Computed values

At the DFT (r2SCAN) level, rhombohedral ordered Zn₀.₅Mg₀.₅ [R-3m] (remark: without LO-TO splitting) shows a highest optical phonon frequency at Γ of 256 cm⁻¹.

At the DFT (PBEsol) level, TiTaZn4 [P4/mmm] shows a bulk modulus of 133 GPa.

At the DFT (r2SCAN) level, tetragonal ZrGaAl₂ [I4/mmm] (remark: without LO-TO splitting) shows a highest optical phonon frequency at Γ of 305 cm⁻¹.

At the DFT (r2SCAN) level, hexagonal WP [P6₃/mmc] (wurtzite starting geometry) shows an E_form of 0.26 eV atom⁻¹.

At the WC level, cubic NiAuTe [F-43m] (in the unit cell of NiCuTe) shows a magnetic moment per atom of 0.00 μB per atom.

According to hybrid DFT (HSE06), orthorhombic CaAl₂O₄ [Cmcm] has a computed minimum direct energy gap of 6.266 eV.

According to DFT (PBEsol), tetragonal YOF [P4/nmm] (+1.5% shear strain between [110] and [001]) has a softest optical mode frequency at q = 0 (negative if unstable) of 130.3 cm⁻¹, a direction-averaged optical dielectric constant of 3.454 and a long-wavelength index of refraction (isotropic average) of 1.858. Experiment gives unstrained YOF (tetragonal, P4/nmm) a refractive index of 1.682 (at 589 nm, least principal value).

According to DFT (PBEsol), tetragonal ordered CoNiAs₀.₂₅P₀.₇₅ [I4mm] (at 5 GPa) has a volume of 10.9 Å3/atom.

At the DFT (r2SCAN) level, tetragonal TiNi₂Si₂ [I4/mmm] shows a calculated density of 5.777 g cm⁻³, a mean NN distance of 2.347 Å, a cell parameter a of 3.590 Å, a unit-cell parameter c of 9.879 Å and an average distance from the Ti site to its 16 nearest neighbors of 2.916 Å.

According to MS1, monoclinic ordered In₀.₂₅Ga₀.₂₅Al₀.₅P [Cm] ((001) biaxial strain, ε_∥ = -4.5%, ε_⊥ = 0) has a strain energy of 59.79 meV per atom and an average in-plane normal stress (+ tensile, − compressive) of -10.58 GPa.

According to DFT (LDA), tetragonal Hf₂MoAu [P4/mmm] has a mean density of states in a window of roughly ±0.2 eV centred on E_F of 0.726 states/eV per atom and a Fermi-surface average of v_F of 4.333 10⁵ m/s.

At the PET-OMat-S (machine-learned potential) level, tetragonal Na₂TlSbSe₄ [I-42m] shows a volume of 32.2 Å3/atom.